Computed values

According to r2SCAN+rVV10, half-Heusler LaPdBi has a mean phonon frequency (La) of 115 cm-1, a mean phonon frequency (Pd) of 89 cm-1 and a mean phonon frequency (Bi) of 87 cm-1. According to r2SCAN meta-GGA, hexagonal Ba3YIr2O9 has a mean phonon frequency (Ba) of 87 cm-1, a mean phonon frequency (Y) of 208 cm-1, a mean phonon frequency (Ir) of 205 cm-1 and a mean phonon frequency (O) of 389 cm-1. At the r2SCAN+rVV10 level, monoclinic Ag2HgGeTe2S2 [C2] shows a mean phonon frequency (Ag) of 71 cm-1, a mean phonon frequency (Hg) of 55 cm-1, a mean phonon frequency (Ge) of 188 cm-1, a mean phonon frequency (Te) of 109 cm-1 and a mean phonon frequency (S) of 242 cm-1. At the r2SCAN meta-GGA level, rhombohedral BaMg2(PO4)2 [R-3] shows a mean phonon frequency (Ba) of 85 cm-1, a mean phonon frequency (Mg) of 341 cm-1, a mean phonon frequency (P) of 647 cm-1 and a mean phonon frequency (O) of 517 cm-1. According to r2SCAN meta-GGA, Cu(AsF6)F [Imma] has a mean phonon frequency (Cu) of 201 cm-1, a mean phonon frequency (As) of 345 cm-1 and a mean phonon frequency (F) of 344 cm-1. At the r2SCAN meta-GGA level, orthorhombic MgSeO3 [Pnma] shows a mean phonon frequency (Mg) of 283 cm-1, a mean phonon frequency (Se) of 267 cm-1 and a mean phonon frequency (O) of 443 cm-1. According to r2SCAN+rVV10, monoclinic PdS2 [C2/m] has a mean phonon frequency (Pd) of 143 cm-1 and a mean phonon frequency (S) of 274 cm-1. According to r2SCAN+U+rVV10, saltonseaite (K3NaMnCl6) has a mean phonon frequency (K) of 113 cm-1, a mean phonon frequency (Na) of 154 cm-1, a mean phonon frequency (Mn) of 156 cm-1 and a mean phonon frequency (Cl) of 145 cm-1.